DFT results

Ge–O bond cleavage in Ge(OH)F$_2$-OGe(OH)$_3$ (a cluster model of GeO$_2$) by HF in aqueous solution (3 extra explicit H2O, [etchant] = 1 M, associative pathway) was studied in ωB97M-V/SMD//B3LYP-D4 (remark: this method missed its lab check), where its electronic energy of the pre-reaction complex with respect to the separated reactants equals -51.0 kJ/mol, its electronic energy of the first saddle point (Ge–F bond making with H transfer) relative to the separated-reactant asymptote equals -47.9 kJ/mol, its electronic energy of formation of the first intermediate (adduct) from the isolated reactants equals -95.6 kJ/mol, its electronic energy of TS2 (Ge–O bond formation) relative to separated reactants equals -67.0 kJ/mol, its E$_{elec}$ rel. to isolated reactants (2nd intermediate, adduct) equals -91.3 kJ/mol and its electronic energy of TS3 (H transfer) relative to the separated reactants equals -84.1 kJ/mol.
Within ωB97X-D3(BJ), gaseous SiMe3(OtBu)⁺ (doublet, cation of: (tert-butoxy)trimethylsilane) is found to have a shortest center-to-ligand Si-C distance of 1.840 angstrom, a largest Si–C separation between centre and ligand of 2.172 angstrom, a Si–O interatomic distance of 1.592 angstrom, a smallest angle subtended at silicon by two bonded carbon atoms of 100 degrees, a maximum C–Si–C valence angle of 118 degrees and a smallest C–Si–O bond angle of 98 degrees.